Simulation summary

Formula	System	Method	Remark	Result
amorphous HfO$_2$ with 6.7 OH/nm²	reaction O-H* + ZnEt2 → O-ZnEt* + C2H6 (ZnEt2 = diethylzinc) at a full inhibitor layer of (dimethylamino)trimethylsilane (bound by SiMe3(NMe2) + H* → SiC3H9* + C2H7N; 2.5 per nm²), 1.19 nm² cell	HSE06-D3(BJ)//r2SCAN+rVV10	not checked against measurements; one patch of a glass that a learned potential made	saddle-point energy relative to the isolated reactants -0.09 eV; activation energy from the adsorbed state 0.57 eV; ΔE$_{TS}$, inhibited minus uninhibited surface, each at its best site 0.36 eV; adsorbed-product state energy with respect to the isolated reactants -1.91 eV; reaction energy from the separated reactants to the separated products -1.67 eV
clean TiN(100)	reaction [C3H3N2]* + Ru(tmm)(CO)3 → [C3H3N2]Ru(tmm)(CO)2* + CO (Ru(tmm)(CO)3 = tricarbonyl(trimethylenemethane)ruthenium) at a full inhibitor layer of imidazole (bound by imidazole → C3H3N2* + ½ H2; 3.9 per nm²), less one molecule per cell,, 1.78 nm² cell	r2SCAN+rVV10	not checked against measurements; an unconfirmed saddle	saddle-point energy relative to the isolated reactants 0.03 eV; activation energy from the adsorbed state 1.32 eV
Ru (0001), bare	reaction [C5HF6O2]* + Ru(tmm)(CO)3 → [C5HF6O2]Ru(tmm)(CO)2* + CO (Ru(tmm)(CO)3 = tricarbonyl(trimethylenemethane)ruthenium) at a full inhibitor layer of hexafluoroacetylacetone (enol) (bound by Hhfac → C5HO2F6* + ½ H2; 2.5 per nm²), 1.57 nm² cell	rev-vdW-DF2//r2SCAN+rVV10	not checked against measurements; from a constrained structure, not a true saddle	saddle-point energy relative to the isolated reactants 2.55 eV; activation energy from the adsorbed state 2.92 eV
amorphous SiO2 with 4.1 OH per nm²	reaction O-[C6H15Si]* + Ru(EtCp)2 → O-Ru(EtCp)* + [C6H15Si]EtCp (Ru(EtCp)2 = bis(ethylcyclopentadienyl)ruthenium) at a full inhibitor layer of (tert-butyl)(dimethylamino)dimethylsilane (bound by SiMe2(tBu)(NMe2) + H* → SiC6H15* + C2H7N; 2.1 per nm²), 1.45 nm² cell	rev-vdW-DF2//r2SCAN+rVV10	not checked against measurements; from a constrained structure, not a true saddle; one patch of a glass that a learned potential made; the slab has a lower form	saddle-point energy relative to the isolated reactants 5.36 eV; activation energy from the adsorbed state 6.13 eV